First-principles data

Zr<sub>2</sub>Ru<sub>5</sub>Si<sub>2</sub>Sb (P4/mbm) | r2SCAN | Zr-site V<sub>zz</sub>: 6.24 ×10²¹ V/m² | Zr-site field-gradient asymmetry parameter: 0.61 | magnitude of C<sub>Q</sub>(Zr): 26.6 MHz | highest zero-field quadrupole resonance frequency of the Zr nuclei: 7.50 MHz | Si-site V<sub>zz</sub>: -1.71 ×10²¹ V/m² | Si-site field-gradient asymmetry parameter: 0.35
Mo<sub>3</sub>Ni (Cmmm) | r2SCAN | interband contribution to ε<sub>2</sub> at 3 eV: 27 | interband contribution to ε<sub>2</sub> at 5 eV: 15
C<sub>4</sub>H<sub>8</sub>ClLiO<sub>2</sub> (P2<sub>1</sub>2<sub>1</sub>2<sub>1</sub>) | r2SCAN+rVV10 | c-axis hole effective mass: 10 m_e | hole eff. mass (a direction): 14 m_e | b-axis hole effective mass: 20 m_e
Ag<sub>5</sub>InSn (P4/mmm) | r2SCAN | reflectance at 450 nm: 63 % | reflectance at 550 nm: 67 % | reflectance at 633 nm: 74 % | reflectance at 650 nm: 75 %